First-principles data

[DFT-r2SCAN] Ni at the Σ5 symmetric tilt grain boundary on the (210) plane with [001] tilt axis in fcc Rh, replacing rhodium 3.7 Å from the grain-boundary plane, one solute atom for every 0.81 nm² (remark: this method missed its lab check): E_seg relative to a substitutional site in bulk Rh (negative if bound) = -0.10 eV
[RPBE] aluminum at the coincidence-lattice interface of rhodium (111) with the titanium-terminated (111) face of TiN, one impurity atom per 1.00 nm², near-coincidence match of 16:13 surface cells, in-plane rotation 13.9°, misfit accommodated by straining TiN -0.4% and -0.4% (remark: not checked against measurements; an idealized interface, with no sites tried inside the TiN): lowest segregation energy, referenced to a substitutional site in bulk Rh (negative values favour segregation) = 0.00 eV
[DFT-r2SCAN] Mn at the coincidence interface of Rh(111) with β-Si3N4(0001), substituting for Rh 0.9 Å from the interface plane, one solute atom per 1.56 nm², matched at 25:3 surface cells, rotated by 30°, Si3N4 strained by 2% and 2% (remark: not checked against measurements; an idealized interface, with no sites tried inside the Si3N4): E_seg relative to a substitutional site in bulk Rh (negative if bound) = -0.38 eV
[DFT-r2SCAN] Mg segregant at the Al-terminated Rh(111)/α-Al2O3(0001) coincidence interface, most open Rh site substituted (one solute per 0.75 nm²), 3:1 commensurate cells, misorientation 30°, Al2O3 strains -2.2% and -2.2% (remark: not checked against measurements; an idealized interface, with no sites tried inside the Al2O3; the cell's two interfaces act on each other across the thin layer; a lower structure may exist; a lower, rearranged form isn't counted; the host has moments that may be an artifact): E_seg relative to a substitutional site in bulk Rh (negative if bound) = -0.31 eV
[DFT-r2SCAN] Cl at the metal/ceramic-type coincidence boundary joining Rh(111) to the Si-terminated (111) face of 3C-SiC, solute at the most compressed of the Rh sites, 0.75 nm² of interface per solute, matching 4:3 surface unit cells, rotated 30°, SiC at 0.7% and 0.7% strain (remark: not checked against measurements; an idealized interface, with no sites tried inside the SiC): E_seg relative to a substitutional site in bulk Rh (negative if bound) = -0.34 eV
[DFT-r2SCAN] Si at the Rh(111)/TaN(0001) coincidence interface with N-terminated WC-type TaN, solute in place of Rh, 1.4 Å away from the interface plane, areal density one solute per 1.00 nm², 16:13 cell matching, rotation angle 13.9°, TaN in-plane strains of 1.5% and 1.5% (remark: not checked against measurements; an idealized interface, with no sites tried inside the TaN): E_seg relative to a substitutional site in bulk Rh (negative if bound) = -0.10 eV
[DFT-r2SCAN] magnesium at the coincidence-lattice interface of rhodium (111) with the oxygen-terminated (0001) face of α-quartz SiO2, solute at the most compressed of the Rh sites, 0.81 nm² of interface per solute, matching 13:4 surface unit cells, rotated 13.9°, SiO2 at -1.5% and -1.5% strain (remark: not checked against measurements; an idealized interface, with no sites tried inside the SiO2; a lower, rearranged form isn't counted): E_seg relative to a substitutional site in bulk Rh (negative if bound) = -1.82 eV
[DFT-r2SCAN] F at the coincidence boundary between Rh (111) and hexagonal wurtzite AlN (000-1) terminated by N, solute in place of Rh, 2.8 Å away from the interface plane, areal density one solute per 0.75 nm², 4:3 cell matching, rotation angle 30°, AlN in-plane strains of -0.1% and -0.1% (remark: not checked against measurements; an idealized interface, with no sites tried inside the AlN): E_seg relative to a substitutional site in bulk Rh (negative if bound) = -0.34 eV